1. Fe4TaHf in P63mc, #186, under biaxial strain of +0.75% in the (0001) plane: PET-OMat-S (machine-learned potential) strain energy 0.936 meV/atom, average in-plane normal stress (+ tensile, − compressive) 1.501 GPa
2. tausonite (strontium titanium oxide), under biaxial strain of -4.5% in the (001) plane: DFT (PBE) strain energy 64.13 meV/atom, average in-plane normal stress (+ tensile, − compressive) -20.22 GPa
3. In2ScYN4 in Pmm2, #25, uniaxial strain ∥ [100]: +0.8%: optB86b-vdW strain energy 0.718 meV/atom, uniaxial stress (+ tensile, − compressive) 2.389 GPa
4. alpha-silicon nitride, under biaxial strain of +3% in the (11-20) plane: PET-OMat-S (machine-learned potential) strain energy 26.20 meV/atom, average in-plane normal stress (+ tensile, − compressive) 12.82 GPa
5. NbCr2Si6 in C222, +2% biaxial strain in the (001) plane: PET-MAD-S 1.6 (machine-learned potential) strain energy 10.93 meV/atom, average in-plane normal stress (+ tensile, − compressive) 6.555 GPa
6. Al4PAs2Sb in Pmm2, #25, uniaxial strain ∥ [001]: -0.5%: DFT (PBEsol) strain energy 0.129 meV/atom, uniaxial stress (+ tensile, − compressive) -0.328 GPa
7. Mn2CaAs2 in P-3m1, #164, under biaxial strain of +2% in the (0001) plane: SevenNet-0 (machine-learned potential) strain energy 3.230 meV/atom, average in-plane normal stress (+ tensile, − compressive) 1.314 GPa
8. InTaScC in P63mc, #186, under biaxial strain of +0.8% in the (0001) plane: PET-OMAD-S (machine-learned potential) strain energy 1.654 meV/atom, average in-plane normal stress (+ tensile, − compressive) 2.006 GPa
9. BiNb6Sb in Pm-3, #200, under biaxial strain of -0.5% in the (001) plane: PET-OMAD-S (machine-learned potential) strain energy 0.972 meV/atom, average in-plane normal stress (+ tensile, − compressive) -1.660 GPa
10. hexagonal zinc(II) selenide, (0001) in-plane biaxial strain of +2%, no out-of-plane cell relaxation: r2SCAN meta-GGA (remark: doubtful: it includes the strain energy of another functional's geometry) strain energy 1.294 meV/atom
11. W2NbGe3Si3 in I4mm, #107, under biaxial strain of +1% in the (100) plane: PET-OMAD-S (machine-learned potential) strain energy 3.336 meV/atom, average in-plane normal stress (+ tensile, − compressive) 3.620 GPa
12. BiSbGa2Te6, sheet, +6% biaxial strain in its plane: MACE-MPA-0 (machine-learned potential) strain energy 33.65 meV/atom, mean in-plane stress (σ_xx + σ_yy)/2 (negative in compression) 2.505 N/m
13. TiSnPb2O6 in P4mm, #99, (001) in-plane biaxial strain of +2%, no out-of-plane cell relaxation: MACE-MPA-0 (machine-learned potential) strain energy 9.143 meV/atom, average in-plane normal stress (+ tensile, − compressive) 5.007 GPa
14. CrCoSi2 in P21, #4, [001]–[010] shear strain: +4.5%: MACE-MPA-0 (machine-learned potential) strain energy 7.517 meV/atom, stress in shear 4.602 GPa
15. GaAlB2N4 in Amm2, #38, uniaxial strain ∥ [001]: -2%: MACE-MPA-0 (machine-learned potential) strain energy 2.638 meV/atom, uniaxial stress (+ tensile, − compressive) -5.018 GPa
16. SnSb2Se2Te2, sheet, +0.8% uniaxial strain along a shortest lattice vector: r2SCAN meta-GGA strain energy 0.332 meV/atom, in-plane uniaxial stress (+ tensile, − compressive) 0.631 N/m
17. CuScOTe in Pmm2, #25, under biaxial strain of +3% in the (001) plane: DFT (PBE) strain energy 18.76 meV/atom, average in-plane normal stress (+ tensile, − compressive) 5.121 GPa
18. zinc-blende ZnS, uniaxial strain ∥ [110]: +1%: Stillinger-Weber (force field) strain energy 0.359 meV/atom, uniaxial stress (+ tensile, − compressive) 0.583 GPa
19. MgCd2O3 in P-3m1, +2% biaxial strain in the (0001) plane, other dimensions held: DFT (PBEsol) strain energy 8.748 meV/atom, average in-plane normal stress (+ tensile, − compressive) 5.920 GPa
20. V3IrO6 in R3m, #160, under biaxial strain of +1.5% in the (0001) plane: PET-OMAD-S (machine-learned potential) strain energy 6.536 meV/atom, average in-plane normal stress (+ tensile, − compressive) 3.608 GPa
21. MoWS2Se2 in P-6m2, #187, under biaxial strain of +1% in the (0001) plane: GFN1-xTB (tight binding) (remark: doubtful: it relaxed to a cell whose proportions differ from the given one's by over 8%) strain energy 2.147 meV/atom, average in-plane normal stress (+ tensile, − compressive) 1.863 GPa
22. Ga5P3As2 in R3m, #160, uniaxial strain ∥ [0001]: -1%: GFN1-xTB (tight binding) strain energy 0.809 meV/atom, uniaxial stress (+ tensile, − compressive) -1.112 GPa
23. RuCo4Si10 in R-3m, +3% uniaxial strain along [0001]: GFN1-xTB (tight binding) strain energy 3.442 meV/atom, uniaxial stress (+ tensile, − compressive) 2.848 GPa
24. ZrHf3O8 in Amm2, #38, (010) in-plane biaxial strain of +1.5%, no out-of-plane cell relaxation: PET-OMAD-S (machine-learned potential) strain energy 5.845 meV/atom, average in-plane normal stress (+ tensile, − compressive) 5.520 GPa
25. Sr2ScTaO6 in C2/c, +0.5% biaxial strain in the (001) plane: DFT (PBEsol) strain energy 0.537 meV/atom, average in-plane normal stress (+ tensile, − compressive) 1.407 GPa
26. NbS2Cl2 in C2/m, #12, uniaxial strain ∥ [100]: -1.6%: MACE-MPA-0+D3(BJ) (machine-learned potential) strain energy 1.478 meV/atom, uniaxial stress (+ tensile, − compressive) -1.360 GPa
27. 4H-Ge in P63/mmc, +1.12% shear strain between [1-100] and [0001]: DFT-LDA strain energy 0.401 meV/atom, stress in shear 0.525 GPa
28. Al8CuRh2Ti in Cmmm, #65, uniaxial strain ∥ [001]: -1.5%: PET-OMAD-S (machine-learned potential) strain energy 2.066 meV/atom, uniaxial stress (+ tensile, − compressive) -2.635 GPa
29. AlTa3ZrC5 in R3m, #160, uniaxial strain ∥ [0001]: -0.75%: MACE-MPA-0 (machine-learned potential) strain energy 0.907 meV/atom, uniaxial stress (+ tensile, − compressive) -3.418 GPa
30. Zn3CdS2SeTe in Cm, +1.5% biaxial strain in the (001) plane, other dimensions held: PET-OMAD-S (machine-learned potential) strain energy 4.326 meV/atom, average in-plane normal stress (+ tensile, − compressive) 1.922 GPa
31. Al4PAs3 in Pmm2, +1% biaxial strain in the (001) plane: LAK strain energy 1.839 meV/atom, average in-plane normal stress (+ tensile, − compressive) 1.273 GPa
32. LuBi2O4Cl in P4/mmm, -0.5% biaxial strain in the (001) plane: PBEsol+D3 strain energy 0.723 meV/atom, average in-plane normal stress (+ tensile, − compressive) -1.326 GPa